Calculated properties

## GaN (0001) slab carrying 0.75 F per top Ga plus 7.6 adsorbed HF per nm², 1.05 nm² surface cell
r²SCAN+rVV10 results
remark: a rebuilt layer, which a real surface needn't reach; the polar slab has an unscreened field
mean net Bader charge before modification, lifted surface Ga atoms bonded to 3 added F atoms: 1.80 e
mean Bader charge after the modification, lifted surface Ga bonded to 3 F of the added atoms: 2.18 e
mean length of the intact back bonds to F before the modification (lifted surface Ga bonded to 3 F of the added atoms): 1.950 Å
mean length of the intact back bonds to F after the modification (lifted surface Ga bonded to 3 F of the added atoms): 1.936 Å